Calculated properties

With HSE06 ΔSCF on r2SCAN+rVV10 geometries, we obtain for a surface Hf atom (bonded to 6 O, and to Cl of the adsorbate; 1.9 Å below the adsorbate-free surface's top heavy atom; one of 2 alike) beside intact adsorbed PCl3 on HfO₂(1̄11) (monoclinic, hydroxylated, 2.3 terminal OH nm⁻² + 2.3 bridging OH nm⁻²) (adsorption density 0.76 nm⁻²) (remark: its lab check passed, but had no case like this; its calibration, in a metal, may not carry over; at best metastable, as a reacted form is lower; less sure for a transition metal in a compound) a Hf 4f7/2 binding energy (referenced to the vacuum level of the adsorbate-free surface, calibrated to one measured line) of 21.48 eV.